Simulation summary

Sc2CoPt [Fm-3m]
functional: r2SCAN
modulus of rigidity (G): 65.0 GPa
elastic modulus: 167 GPa
Poisson ratio: 0.28
ρ: 8.49 g/cm3
inverse volume compressibility: 127 GPa
Ranganathan–Ostoja-Starzewski anisotropy index: 0.03

BaIn2P2 [P21/m]
functional: r2SCAN+rVV10
dE_g/dP: 38.3 meV/GPa
calculated bandgap volume deformation potential α_V: -1.72 eV
calculated V(∂E_g^dir/∂V): -2.25 eV
inverse volume compressibility: 45.0 GPa

Ba2Pt6GaSi [R-3m]
functional: r2SCAN
Ga quadrupolar coupling magnitude: 50.6 MHz
highest Ga NQR frequency: 25.3 MHz
EFG V_zz (Si): 4.32 ×10²¹ V/m²
EFG asymmetry (Si): 0.00

NiIr2Se5 [Cmcm], 193Ir Mössbauer spectrum
functional: r2SCAN+rVV10
δ(Ir) relative to metallic Ir: -0.61 mm/s

La2MgAl7 [P-4m2]
functional: r2SCAN
remark: metallic, and in good metals electrons carry most of the heat
electronic thermal conductivity LσT at room temperature (Wiedemann–Franz): 19 W/(m K)
bulk modulus divided by modulus of rigidity: 2.05
longitudinal sound velocity: 5.49 km s⁻¹
shear wave velocity: 2.98 km s⁻¹
Debye velocity: 3.33 km s⁻¹
Debye temperature: 355 K
minimum phonon thermal conductivity: 0.82 W/(m K)

Ti2FeIr2CuIn2 [P-4m2]
functional: r2SCAN
Ti 3d projected DOS at the Fermi level (states/eV per Ti atom): 0.66
Fe 3d projected DOS at the Fermi level (states/eV per Fe atom): 1.02
Ir 5d projected DOS at the Fermi level (states/eV per Ir atom): 0.43
Cu 3d projected DOS at the Fermi level (states/eV per Cu atom): 0.15
In 5s projected DOS at the Fermi level (states/eV per In atom): 0.033
In 5p projected DOS at the Fermi level (states/eV per In atom): 0.29

CaCu5-type GdFe5
functional: r2SCAN
ε_2^inter(3 eV): 15
ε_2^inter(5 eV): 8.0

YbNiIn2 [Cmcm]
functional: r2SCAN
In 5s PDOS per atom integrated over occupied states: 1.0
DOS-weighted average of E − E_F over occupied In 5s states: -5.98 eV
In 5p PDOS per atom integrated over occupied states: 2.2
DOS-weighted average of E − E_F over occupied In 5p states: -2.89 eV

Ag4Au3 [Immm]
functional: r2SCAN
stiffness matrix element C11: 173 GPa
stiffness matrix element C12: 111 GPa
stiffness matrix element C13: 87.1 GPa
stiffness matrix element C22: 149 GPa
stiffness matrix element C23: 111 GPa
stiffness matrix element C33: 175 GPa

Mg2TiIr5B2 [P4/mbm]
functional: r2SCAN
absorption cross section per particle volume (C_abs/V) for a small sphere immersed in water, 400 to 700 nm: 10 μm²/μm³
absorption cross section per particle volume (C_abs/V) for a small sphere immersed in water, 700 to 1350 nm: 5.6 μm²/μm³

lanthanum oxyselenide [P-3m1]
functional: r2SCAN
stiffness matrix element C11: 155 GPa
stiffness matrix element C12: 68.2 GPa
stiffness matrix element C13: 66.4 GPa
stiffness matrix element C33: 166 GPa
stiffness matrix element C44: 60.6 GPa
stiffness matrix element C14: -5.2 GPa

ScHfCr4 [F222]
functional: r2SCAN
net magnetization: 0.0 μB/atom

Ba4P2Se [I41/amd]
functional: r2SCAN+rVV10
formation enthalpy: -1.5 eV/atom

KGaUCl6 [P-31c]
functional: HSE06
calculated VBM–CBM gap: 3.0 eV

La3Al2Sn4 [C2/m]
functional: r2SCAN
ε_2^inter(3 eV): 18
ε_2^inter(5 eV): 7.6

SrGa2Br8 [C2/m]
functional: r2SCAN+rVV10
ΔE(VB1–VB2): 0.00 eV